DFT results

Compound  Space group  Case  Theory  Remark  Result  observed
Ag2CdSiTe4  I-4, #82  -  HSE06 with spin-orbit coupling  -  calculated bandgap energy 1.2 eV  -
Bi2MgS4  Fd-3m, #227  (211) slab  r2SCAN+rVV10  -  surface formation energy 0.5 J/m^2  -
Mn3FeGa2  Cm  -  r2SCAN meta-GGA  the magnetic order is undecided  net magnetic moment μ 0.0 μB per atom  -
CaSeO4  I41/a  -  HSE06 hybrid DFT  -  calculated smallest direct band-gap energy Eg,dir 5.96 eV; theoretical density 4.05 g/cm³; energy relative to competing phases 13 meV/atom  density = 3.93 g/cm³ (tetragonal)
Hf3AlGe5  Amm2, #38  -  r2SCAN meta-GGA  -  K0 121 GPa  -
Hg2GeSe4  I-4, #82  -  r2SCAN meta-GGA  -  G 17 GPa; Young's modulus of elasticity 44 GPa  -
SnV3O9  Cc, #9  -  r2SCAN+U  -  theoretical density 3.28 g/cm³; energy relative to competing phases 38 meV/atom  -
Pd4Al3Si  R3, #146  -  r2SCAN meta-GGA  -  formation energy -0.8 eV atom⁻¹  -